DFT results

r²SCAN predicts that Sc3NiGa3Ge2 (P-62m) has a unit-cell edge length a of 6.654 Å, a lattice constant c of 3.937 Å, a ρ of 6.028 g/cm3 and a nearest-neighbor distance averaged over all atoms of 2.587 Å.